Simulation summary

a-InGaZnO4, O vacancy (charge +1; the missing O was bonded to 2 Ga and 1 Zn; nearest metals Ga at 1.7 Å, Ga at 1.8 Å, Zn at 2.0 Å, In at 3.7 Å and Zn at 3.8 Å); LAK on r2SCAN geometries (remark: not checked against measurements; a learned potential made the glass; this form is never the stable one in HSE06); standard deviation of the whole ESR pattern from In, Ga and H hyperfine splittings: 58.7 mT; standard deviation of the whole ESR pattern from In, Ga and H hyperfine splittings (without the nucleus that adds most): 38.9 mT; participation ratio of the spin (as a share of a cell of about 170 atoms): 0.053